First-principles data

We ran hybrid DFT (HSE06) on the (100) surface of Cs2AuBr7 [I4/mmm] (8.0 Å film) and found that its electron affinity is 4.8 eV.
We ran hybrid DFT (HSE06) on the (11-20) facet of RuNb2 [P-3m1] (slab thickness = 6.7 Å) (remark: doubtful: it includes the strain energy of another functional's geometry) and found that its surface energy is 2.7 J/m².
When As replacing Se (AsSe) (next to 3 Al) in a sheet of AlInSe3 (8.33% As-doped) is calculated with DFT-PBEsol (remark: doubtful: the moment doesn't fit the electron count, so bands are partly filled on this k-mesh), the net spin moment of the cell is 0.778 μB and the largest spin moment on one atom is 0.114 μB.
We ran hybrid DFT (HSE06) on a neutral vacant Se site (Va_{Se}) (next to 2 Mo and 1 Pt) in a sheet of MoVPtSe6 (27-atom supercell) (remark: doubtful) and found that its work function is 5.6 eV.
We ran r2SCAN+SOC on the (1 0 0) facet of iridium monoboride [P4/nmm] (slab thickness = 17.1 Å) and found that its surface energy is 2.4 J/m².
When the (1 0 0) facet of AlPt8 [I4/mmm] (slab thickness = 4.1 Å) is calculated with PET-OMat-S (machine-learned potential), the surface energy is 2.0 J/m².
When a neutral Co-on-Si antisite defect (CoSi) in Co7Ge2Si2 [P-6m2] (33-atom supercell) is calculated with PBEsol+DMFT, the largest lasting moment of a d shell in the paramagnet is 1.190 μB and the largest instantaneous moment of a d shell is 1.736 μB.
We ran hybrid DFT (HSE06) on the (11-20) facet of BiZnFr [P-6m2] (slab thickness = 11.7 Å) (remark: doubtful: it includes the strain energy of another functional's geometry) and found that its surface energy is 0.2 J/m².
When the (11-20) facet of NiPdK2H6 [P-3m1] (slab thickness = 5.6 Å) is calculated with hybrid DFT (HSE06), the ionization potential is 2.4 eV.
When a neutral vacant Ba site (VBa) (site 2 of 2) in Pb2ScBa3O9 [P-3m1] (vs. pure elements, 30 atoms/cell) is calculated with SevenNet-0 (machine-learned potential), the formation energy is 9.1 eV.
When NiLaGe [P4/nmm] is calculated with DFT-PBEsol, the formation energy is -0.7 eV per atom.
We ran hybrid DFT (HSE06) on Au3AgCs6I2 [C2] and found that its density is 4.320 g/cm³, its mean distance to the nearest neighbour is 3.772 Å, its lattice constant a is 9.382 Å, its lattice constant b is 16.24 Å, its lattice constant c is 9.370 Å and its β of the conventional cell is 109.6 °.
We ran MS-PBEl on a neutral vacant Te site (VTe) (site 1 of 2) in Y8Sb3PTe4 [R-3m] (32-atom supercell) and found that its density of states within about 0.4 eV of the Fermi level is 0.454 states/eV per atom.
We ran DFT-PBEsol on a neutral vacant Au site (VAu) (5-fold site) in Sn4Au3Ba2Ge [P-4m2] (30-atom supercell) and found that its density of states within about 0.4 eV of the Fermi level is 0.404 states/eV per atom.
When a free-standing 2D crystal of SnZrS4 [Cm] (2-layer stack) is calculated with TM, the electron affinity is 6.1 eV.
We ran DFT (r2SCAN) on Pt2Sr2SbAs3 [Amm2] and found that its density of states within about 0.4 eV of the Fermi level is 0.313 states/eV per atom.
We ran WC on P replacing Mg (PMg) in CaTi2O4-type magnesium aluminium oxide (25% P-doped) and found that its net spin moment of the cell is 1 μB and its largest spin moment on one atom is 0.354 μB.
We ran hybrid DFT (HSE06) on a neutral Rb vacancy (7-fold site) in Rb2FeI4 [P21] (28-atom cell) (remark: doubtful) and found that its calculated widest gap near the Fermi level is 1.730 eV.
When a neutral Al-on-Ga antisite defect (AlGa) in a sheet of AlGaSe3 (60-atom supercell) is calculated with DFT-PBEsol, the calculated widest gap near the Fermi level is 1.989 eV and the calculated gap between filled and empty levels is 1.989 eV.
When InAl5P2Bi3As [P1] is calculated with DFT-PBEsol, the energy of mixing from InAl5P2Bi4 and InAl5P2As4 in the Cm structure is 7.862 meV/atom.
We ran DFT-PBEsol on Se replacing Al (SeAl) in Rh2O3(II)-type aluminum(III) oxide (site fraction 1/16) and found that its net spin moment of the cell is 1 μB and its largest spin moment on one atom is 0.315 μB.
When a neutral Ti-on-Al antisite defect (TiAl) (11-fold site) in Al5IrTi [P4/mmm] (vs. pure elements, 28 atoms/cell) is calculated with MS-B86bl (remark: doubtful: it includes the strain energy of another functional's geometry), the formation energy is 0.2 eV.
When Sn substituting for Zn in MgZnO2 [P3m1] (1 in 9) is calculated with r2SCAN+D3(BJ) (remark: doubtful: it includes the strain energy of another functional's geometry), the substitution energy is 2.2 eV.
We ran r2SCAN-L on a neutral Pt-on-Sc antisite defect (PtSc) in Pt3Sc2Mg2 [R-3m] (vs. pure elements, 49 atoms/cell) (remark: doubtful: it includes the strain energy of another functional's geometry) and found that its formation energy is 1.6 eV.
When InAu2 [Cmc21] is calculated with DFT-PBEsol, the density of states within about 0.4 eV of the Fermi level is 0.298 states/eV per atom.
When Ca2Au3Ag [Fmmm] is calculated with PET-OMat-S (machine-learned potential), the formation energy is -0.6 eV per atom.
We ran DFT (r2SCAN) on Sc2Rh3Ga [P-3m1] and found that its lattice constant a is 4.430 Å, its lattice constant c is 10.85 Å, its density is 8.435 g/cm³, its mean distance to the nearest neighbour is 2.661 Å and its shortest distance between two atoms is 2.628 Å.
When a (010)-oriented slab of In5Rh2Ba (approximately 8 Å thick, indexed in the ordered unit cell, with Zn on the outermost In sites) is calculated with hybrid DFT (HSE06), the work function is 3.8 eV.
When Sc substituting for Ti in TiRuAl2 [F-43m] (1 in 16) is calculated with PET-MAD-S 1.6 (machine-learned potential), the substitution energy is 0.2 eV.
We ran HSEsol on Cl replacing S (Cl_{S}) (3-fold site) in Ag2V3SbS6 [P31m] (site fraction 1/18) and found that its density of states within about 0.4 eV of the Fermi level is 0.393 states/eV per atom.
When a (101)-oriented slab of SnInCu (approx. thickness: 11 Å, orientation: {111} (parent cubic basis), substitution: Au for outermost In) is calculated with hybrid DFT (HSE06), the calculated band gap is 0.0 eV.
When Ir5InAl4 [P4/mmm] is calculated with optPBE-vdW, the density of states within about 0.2 eV of the Fermi level is 0.248 states/eV per atom.